First-principles data

At the DFT-PBEsol level, HfSc2N3 (Immm) shows a density of 7.678 g/cm³, a mean distance to the nearest neighbour of 2.224 Å, a lattice constant a of 3.166 Å, a lattice constant b of 4.465 Å, a lattice constant c of 9.499 Å and a mean distance from Hf to its 6 nearest neighbours of 2.221 Å. According to DFT (r2SCAN), RbAgIn2Br8 (P-1) has a density of 4.647 g/cm³, a mean distance to the nearest neighbour of 2.720 Å, a lattice constant a of 6.895 Å, a lattice constant b of 7.407 Å, a lattice constant c of 7.634 Å and a mean distance from Rb to its 6 nearest neighbours of 3.483 Å. At the DFT-PBEsol level, BaSr3Mg2P3Cl3 (Cm) shows a density of 3.088 g/cm³, a mean distance to the nearest neighbour of 2.663 Å, a lattice constant a of 16.08 Å, a lattice constant b of 4.226 Å, a lattice constant c of 10.93 Å and a β of the conventional cell of 110.2 °. According to DFT-PBEsol, TeSe3 (Cmmm) has a density of 6.328 g/cm³, a mean distance to the nearest neighbour of 2.862 Å, a mean distance from Te to its 6 nearest neighbours of 2.895 Å and a mean distance from Se to its 6 nearest neighbours of 2.877 Å. At the DFT-PBEsol level, LiCa3 (Pm-3m) shows a density of 1.462 g/cm³, a mean distance to the nearest neighbour of 3.710 Å, a lattice constant a of 5.247 Å, a mean distance from Ca to its 12 nearest neighbours of 3.710 Å and a mean distance from Li to its 12 nearest neighbours of 3.710 Å. According to DFT-PBE, CsCl-type FeCo has a density of 8.308 g/cm³, a mean distance to the nearest neighbour of 2.461 Å, a mean distance from Fe to its 8 nearest neighbours of 2.461 Å and a mean distance from Co to its 8 nearest neighbours of 2.461 Å. As measured, it has a density of 8.23 g/cm³ (wairauite, calculated from X-ray cell). According to DFT-PBEsol, TaW2Ru9 (P-3m1) has a density of 14.37 g/cm³, a mean distance to the nearest neighbour of 2.689 Å, a lattice constant a of 5.416 Å, a lattice constant c of 6.635 Å and a mean distance from W to its 12 nearest neighbours of 2.701 Å. At the DFT-PBEsol level, CsKH2F4 (I422) shows a density of 3.230 g/cm³, a mean distance to the nearest neighbour of 1.596 Å, a lattice constant a of 5.925 Å, a lattice constant c of 7.322 Å, a mean distance from K to its 8 nearest neighbours of 2.939 Å and a mean distance from Cs to its 8 nearest neighbours of 2.939 Å. At the DFT-PBE level, AlGaF6 (R-3) shows a density of 3.645 g/cm³, a mean distance to the nearest neighbour of 1.839 Å, a lattice constant a of 5.068 Å, a lattice constant c of 12.95 Å, a mean distance from Ga to its 6 nearest neighbours of 1.919 Å and a mean distance from Al to its 6 nearest neighbours of 1.828 Å. At the DFT (r2SCAN) level, ScAl2B5N8 (Cm) shows a density of 3.477 g/cm³, a mean distance to the nearest neighbour of 1.655 Å, a lattice constant a of 9.721 Å, a lattice constant b of 5.660 Å, a lattice constant c of 4.914 Å and a β of the conventional cell of 110.6 °. According to DFT-PBE, Mg2GeZnO4 (P2/m) has a density of 4.819 g/cm³, a mean distance to the nearest neighbour of 2.159 Å, a lattice constant a of 5.408 Å, a lattice constant b of 3.102 Å, a lattice constant c of 5.460 Å and a β of the conventional cell of 109.5 °. At the DFT-PBEsol level, NaLiGe4N6 (Cm) shows a density of 4.780 g/cm³, a mean distance to the nearest neighbour of 1.884 Å, a mean distance from Li to its 4 nearest neighbours of 2.171 Å and a mean distance from Na to its 4 nearest neighbours of 2.365 Å. According to DFT-PBEsol, Hg3ZnSe2S2 (Pm) has a density of 7.236 g/cm³, a mean distance to the nearest neighbour of 2.469 Å, a lattice constant a of 7.205 Å, a lattice constant b of 4.155 Å, a lattice constant c of 7.239 Å and a β of the conventional cell of 109.7 °. According to DFT-PBE, In3AlGa2P3As3 (P31m) has a density of 4.586 g/cm³, a mean distance to the nearest neighbour of 2.503 Å, a lattice constant a of 7.125 Å, a lattice constant c of 6.823 Å, a mean distance from Ga to its 4 nearest neighbours of 2.484 Å and a mean distance from Al to its 4 nearest neighbours of 2.470 Å. At the DFT-PBE level, NaBaInGa2P4 (P-42m) shows a density of 3.607 g/cm³, a mean distance to the nearest neighbour of 2.622 Å, a lattice constant a of 6.125 Å, a lattice constant c of 6.607 Å, a mean distance from In to its 4 nearest neighbours of 2.844 Å and a mean distance from Ga to its 4 nearest neighbours of 2.579 Å. According to DFT-PBE, Ta4Co8Al3Ag (I4/mmm) has a density of 10.77 g/cm³, a mean distance to the nearest neighbour of 2.517 Å, a lattice constant a of 8.347 Å, a lattice constant c of 6.126 Å, a mean distance from Ag to its 12 nearest neighbours of 2.767 Å and a mean distance from Al to its 12 nearest neighbours of 2.692 Å.